DFT results

freieslebenite (AgPbSbS3) was studied in HSE06 with spin-orbit coupling, where its excess of the least direct gap over the band gap by HSE06 with spin-orbit coupling equals 0.03 eV and its narrowing of HSE06's band gap by spin-orbit coupling equals 0.25 eV. Within strained cells' levels (r2SCAN, without spin-orbit coupling), Ge1 In1 Se1 (space group R-3m) is found to have a holes' deformation potential of 2.6 eV. Within HSE06, stannite Cu2ZnSiTe4 (space group I-42m) is found to have a birefringence at 248 nm on HSE06's bands of 0.089 and a refractive index at 248 nm on HSE06's bands of 2.76. The (11-1) surface plane of ordered BeSiAs1.5P0.5 (space group C2) was studied in r2SCAN, where its surface energy equals 1.04 J/m2. Within harmonic phonons (r2SCAN+U+rVV10, with PBEsol+U's Born charges), LuWO4 (space group P2/c) is found to have a lowest optical phonon at Γ (negative if imaginary) by r2SCAN+U of 108 cm⁻¹, a highest phonon at Γ without the LO shift by r2SCAN+U of 828 cm⁻¹, a lowest phonon among the waves that double the cell (negative if imaginary) by r2SCAN+U of 61 cm⁻¹, a most imaginary phonon (negative, or 0 if there is none) by r2SCAN+U of 0 cm⁻¹, a top of the phonon spectrum by r2SCAN+U of 846 cm⁻¹ and a mean phonon frequency by r2SCAN+U of 362 cm⁻¹. Within r2SCAN, Cd4 Mn1 Te5 (space group I-4) is found to have a net magnetic moment of 0.00 μB/atom. Within r2SCANh, SrGaTaO5 (space group C2/c) is found to have a static dielectric constant of 21.7. gamma-sodium tetrahydridoborate was studied in r2SCAN, where its density equals 1.18 g/cm³, its energy above competing phases equals -82 meV/atom and its cohesive energy equals 3.15 eV/atom. Experimentally, NaBH4 (Fm-3m) has a density of 1.07 g/cm³.